DFT results

the gas-phase reaction ZnH(NEt2) → Zn + HNEt2 was studied in r2SCAN-D4//PBE0-D3(BJ) (remark: not checked against measurements), where its ΔH_rxn at 298 K equals 25.8 kJ/mol. Within ωB97M-V//ωB97X-D3(BJ), the gas-phase reaction MoH2Cp2 + Si(O)(OSiH3)2 → MoH(OSiH(OSiH3)2)Cp2 (second reactant: a molecular model of a silanone, which is an Si=O; surface modeled: silica) (remark: not checked against measurements) is found to have a ΔrH(298 K) of -201.6 kJ/mol, a Gibbs free energy change for the reaction at 100 °C and 1 bar of -127.2 kJ/mol, a Gibbs free energy change for the reaction at 200 °C and 1 bar of -107.2 kJ/mol, a Gibbs free energy change for the reaction at 300 °C and 1 bar of -87.5 kJ/mol and a Gibbs free energy change for the reaction at 400 °C and 1 bar of -67.9 kJ/mol. Within ωB97M-V//ωB97X-D3(BJ), the gas-phase reaction between RhCl(PF3)2 and SiH2 yielding the insertion product Rh(SiH2Cl)(PF3)2 (remark: this method missed its lab check on transition metals' reaction enthalpies) is found to have a ΔrH(298 K) of -283.6 kJ/mol, a Gibbs free energy change for the reaction at 100 °C and 1 bar of -224.3 kJ/mol, a Gibbs free energy change for the reaction at 200 °C and 1 bar of -207.9 kJ/mol, a Gibbs free energy change for the reaction at 300 °C and 1 bar of -191.5 kJ/mol and a Gibbs free energy change for the reaction at 400 °C and 1 bar of -175.3 kJ/mol. Within r2SCAN-D4//PBE0-D3(BJ), the gas-phase reaction In(OMe)3 + H2O → In(OH)(OMe)2 + MeOH (remark: not checked against measurements) is found to have a ΔH_rxn at 298 K of -4.5 kJ/mol.